{"compound": "CuCs2PS4", "space_group": "Fddd, #70", "method": "r2SCAN+rVV10", "hole effective mass along the a axis [m_e]": 1.5, "hole effective mass along c [m_e]": 3.7, "hole effective mass along the b axis [m_e]": 9.1}